Simulation summary

With rev-vdW-DF2, we obtain for a palladium atom occupying a rhodium lattice site (PdRh) in cubic Ni$_{4}$RhNb (F$\bar{4}$3m, No. 216) (1 out of 4) (remark: doubtful: it includes the strain energy of another functional's geometry) a substitutional energy of -0.2 eV.
Calculations on Cd substituting for Lu in zircon-type LuVO4 (I41/amd) (1 in 8) with DFT-PBEsol yield a substitutional energy of 9.0 eV.
With DFT-HSE06, we obtain for Br substituting for Zn (site 1 of 2) in β-ZnP2 (P21/c) (1 in 16) a substitutional energy of 3.5 eV.
With r2SCAN+SOC, we obtain for a bismuth atom occupying a tantalum lattice site (BiTa) (site 4 of 4) in a sheet of WTa$_{4}$Se$_{10}$ (1 out of 8) (remark: doubtful: it includes the strain energy of another functional's geometry) a substitutional energy of 3.7 eV.